Formula; Symmetry; Case; Method; Calculated E_g (direct) [eV]
ScAl3N4; P3m1, trigonal; (0001)-plane biaxial strain: +1%, cell clamped out of plane; HSE; 4.263
Li2CdSiSe4; I-4, tetragonal; -1.6% strain applied along the [100] axis; AM05; 2.445